r²SCAN gives tetragonal Sr2HfSnO6 in #123 (remark: doubtful: it includes the strain energy of another functional's geometry) a formation energy per atom of -3.13 eV/atom.